First-principles data

Calculations on the (001) MgZr$_{2}$O$_{5}$ surface (Cmcm) (d$_{slab}$ = 15.6 Å) with PBEsol yield an ionization energy of 5.40 eV.
Calculations on a Mo$_{Ta}^{0}$ center (next to 2 Mo and 6 Ta) in TaMo (R$\bar{3}$m) (Ta-rich environment, 32 atoms per supercell) with r2SCAN+rVV10 (remark: doubtful: it includes the strain energy of another functional's geometry) yield a formation energy of -0.21 eV.
Measurements on GaP (F-43m) find an ionisation energy of 6.01 eV. Calculations on the (11-20) surface of wurtzite GaP (P63mc) (5.7 Å film) with PBEsol+D3(BJ) yield an ionization energy of 5.69 eV.
With LDA, we obtain for NiAl$_{5}$ (C2/m) a volume of 14.0 Å³ per atom.
In the lab, Ge2Sb2Te5 (P-3m1) shows a = 4.2, c = 17.2 Å (stable trigonal, electron diffraction). With rVV10, we obtain for hexagonal Ge2Sb2Te5 (P-3m1) a lattice constant a of 4.347 Å and a lattice constant c of 17.36 Å.
Calculations on HfSTe (P$\bar{1}$) with r2SCAN+D3(BJ) yield a density of 6.979 g/cm³, a mean distance to the nearest neighbour of 2.643 Å and a mean distance from Te to its 3 nearest neighbours of 2.892 Å.
Calculations on the (10-10) surface of CV2 (P-3m1) (12.4 Å film) with PBEsol yield a density of states within about 0.2 eV of the Fermi level of 0.791 states/eV per atom.
Calculations on a neutral P vacancy in wurtzite AlP (P63mc) (36-atom cell) with r2SCAN (remark: doubtful) yield a net spin moment of the cell of 0.500 μB and a largest spin moment on one atom of 0.034 μB.